compound  system  theory  remark  result
gas-phase formation of Ti(CH3O)2I2 and HI from Ti(CH3O)I3 and CH3OH by protonolysis  -  r2SCAN-D4//ωB97X-D3(BJ)  the same calculation in ωB97M-V missed its lab check on transition metals' reaction enthalpies  reaction enthalpy at 298 K -13.0 kJ/mol
the reaction Ru(tmm)(CO)3* → Ru(CO)3* + tmm* on Ru(10-15) precovered with 8.9 CO per nm²  1.69 nm² cell, tmm: trimethylenemethane  harmonic transition-state theory on r2SCAN+rVV10//rev-vdW-DF2  the same calculation in rev-vdW-DF2 missed its lab check on clean surfaces' barriers; an adsorbed state may be short-lived; the saddle has no imaginary mode on a rigid slab; may be too fast, as any rise to the separated fragments isn't counted  log10 of the forward rate constant in s⁻¹ (200 °C) 4.6; log10 of the forward rate constant in s⁻¹ (300 °C) 6.1; log10 of the forward rate constant in s⁻¹ (400 °C) 7.2
bare m-ZrO2(-111) surface  C atom (bonded to 2 H, N and C; one of 3 alike) of intact adsorbed Zr(NEtMe)4, at a coverage of 0.75/nm²  r2SCAN ΔSCF on r2SCAN+rVV10 geometries  not checked against measurements  core-level C 1s binding-energy shift (relative to C bonded to 2 H, N and C in gaseous Zr(NEtMe)4) -0.46 eV; initial-state part of the C 1s shift (relative to C bonded to 2 H, N and C in gaseous Zr(NEtMe)4) 0.67 eV; final-state (screening) part of the C 1s shift (relative to C bonded to 2 H, N and C in gaseous Zr(NEtMe)4) -1.13 eV
regular Si-Si bond with added OH near the interface of SiO2 on Si0.75Ge0.25(001) strained to Si  1.6 angstroms inside the Si0.75Ge0.25 from interface 1  HISS  one site in one model; a lower structure may be missing; its depth differs with its charge; not checked against measurements  binding energy (positive if bound) relative to a free OH radical (charge 0 before and after) 2.21 eV; binding energy (positive if bound) relative to a free OH radical (Fermi level at the CBM of Si0.75Ge0.25) 2.58 eV
GaN  indium-vacancy pair (InGa–VGa), charge -1, spin 1, about Cs symmetry, nucleus: In with 4 N at 2.04 to 2.19 Å, part of the defect, 4.57 Å from the atom with the most spin  HSE06  the isotropic part lacks core polarization  isotropic ¹¹⁵In hyperfine coupling a -17.8 MHz; axial ¹¹⁵In hyperfine coupling b (A∥ = a + 2b) 0.95 MHz
F_S–V_S complex with the vacancy across the layer in free-standing monolayer 2H-WS2  -  r2SCAN+rVV10  the same atoms are lower as another defect; a lower bound, as the guest's own compounds aren't counted; not checked against measurements  formation energy when neutral (W-rich, with F from F2 gas) 0.08 eV; formation energy when neutral (S-rich, with F from F2 gas) 2.62 eV
amorphous InGaZnO_x (In/Ga/Zn molar ratio 5/1/6)  In atom (with a share of the trapped electrons; neighbours O at 2.13, 2.27, 2.27, 2.28 and 2.37 Å; nearest metal Zn at 2.94 Å; 2.2 Å from the defect) at an O vacancy (charge 0; the missing O was bonded to 3 In; nearest metals In at 1.5 Å, In at 2.2 Å, In at 2.6 Å, In at 3.5 Å and Zn at 3.5 Å)  r2SCAN ΔSCF  not checked against measurements; a learned potential made the glass; includes a lasting rearrangement of the glass  core-level In 3d binding-energy shift (relative to its element's mean in the defect-free film) -0.11 eV
gallium zinc oxide (amorphous, 1 Ga per 1 Zn)  O atom (bonded to 1 Ga and 2 Zn; 2.62 Å from the defect) at an O vacancy holding one H (charge -1; as H on metal; the missing O was bonded to 2 Ga and 1 Zn; nearest metals Ga at 1.2 Å, Ga at 1.7 Å, Zn at 2.7 Å, Ga at 3.5 Å and Zn at 3.6 Å)  r2SCAN  such values missed their lab check; a learned potential made the glass; metals trap two of the electrons; the sign means little, as η is near 1  quadrupole coupling C_Q of ¹⁷O 4.98 MHz; field-gradient asymmetry η 0.96
fluorinated monoclinic HfO2(001) surface with 7.6 bridging F atoms per nm²  O atom (bonded to H and C, and to Hf of the surface; donating an H bond to O) of intact adsorbed EtOH, at a coverage of 0.95/nm²  PBEsol ΔSCF on r2SCAN+rVV10 geometries  its lab check passed, but had no case like this; one of several forms of this termination; the surface is metastable, as it has a lower form  core-level O 1s binding energy (from the vacuum level of the adsorbate-free surface, calibrated to one measured line) 539.11 eV; core-level O 1s binding-energy shift (relative to the substrate's own line) 2.60 eV
indium zinc oxide (amorphous, 1 In per 5 Zn)  Zn atom (bonded to 3 O and 1 H; to 4 O without the defect; 1.93 Å from the defect) at interstitial H (charge -1; as H on metal; nearest metals Zn at 1.7 Å, Zn at 1.7 Å, Zn at 1.9 Å, Zn at 3.1 Å and Zn at 3.2 Å)  r2SCAN  such values missed their lab check; a learned potential made the glass; usually not the lowest form at this charge  quadrupole coupling C_Q of ⁶⁷Zn 16.6 MHz; field-gradient asymmetry η 0.42
bare, distorted (100) surface of cubic TaN  surface Ta atom (bonded to 5 N, and to O of the adsorbate; 0.6 Å below the adsorbate-free surface's top heavy atom; one of 3 alike) beside intact adsorbed Si(OEt)4, at a coverage of 0.65/nm²  r2SCAN ΔSCF on r2SCAN+rVV10 geometries  its lab check passed, but had no case like this; the thin slab distorts; the surface is metastable, as it has a lower form; the slab is probably too thin, so it may be 0.4 eV off  core-level Ta 4f7/2 binding-energy shift (relative to the substrate's own line) -0.05 eV; initial-state part of the Ta 4f7/2 shift (relative to the substrate's own line) -0.18 eV; final-state (screening) part of the Ta 4f7/2 shift (relative to the substrate's own line) 0.13 eV
MgO  sodium-vacancy pair (NaMg–VO), charge 0, spin 1/2, about C4v symmetry, nucleus: Mg with 5 O at 2.03 to 2.09 Å, with the most spin  PBEsol on HSE06 geometries  the isotropic part lacks core polarization  isotropic ²⁵Mg hyperfine coupling a -17.3 MHz; axial ²⁵Mg hyperfine coupling b (A∥ = a + 2b) -1.61 MHz